Computed values

Within DFT-r2SCAN, ScDySb (P4/nmm, tetragonal) is found to have a crystal density of 7.14 g cm⁻³, a signed distance to the hull of all other phases (positive above) of -64 meV atom⁻¹ and an electronic DOS g(EF) of 0.63 per eV per atom. Within DFT-r2SCAN, Al₃BC (P6₃cm, hexagonal) is found to have a crystal density of 2.86 g cm⁻³, a signed distance to the hull of all other phases (positive above) of -77 meV atom⁻¹ and a cohesion energy of 5.11 eV/atom. Within DFT-r2SCAN, NiTeO4 (P21/c) is found to have a crystal density of 6.33 g cm⁻³, a signed distance to the hull of all other phases (positive above) of -55 meV atom⁻¹ and a cohesion energy of 4.17 eV/atom. anti-Ruddlesden-Popper Ca₄Sb₂O was studied in r²SCAN+rVV10, where its crystal density equals 3.95 g cm⁻³, its signed distance to the hull of all other phases (positive above) equals -73 meV atom⁻¹ and its cohesion energy equals 4.35 eV/atom. Experimentally, VO2 (C2/m) has a density of 4.05 g/cm³ (VO2(B)). VO₂(B) was studied in r²SCAN+U+rVV10, where its crystal density equals 4.07 g cm⁻³, its signed distance to the hull of all other phases (positive above) equals 27 meV atom⁻¹ and its electronic DOS g(EF) equals 0.25 per eV per atom. Cu8Al7RhO16 (R-3m) was studied in B3LYP, where its crystal density equals 5.25 g cm⁻³ and its signed distance to the hull of all other phases (positive above) equals 4 meV atom⁻¹. NaErP2S6 (P-1) was studied in DFT-r2SCAN, where its crystal density equals 3.30 g cm⁻³ and its signed distance to the hull of all other phases (positive above) equals -29 meV atom⁻¹. Within r²SCAN+rVV10, CsSb₂F₇ (C2/c, monoclinic) is found to have a crystal density of 4.88 g cm⁻³, a signed distance to the hull of all other phases (positive above) of -10 meV atom⁻¹ and a cohesion energy of 3.96 eV/atom.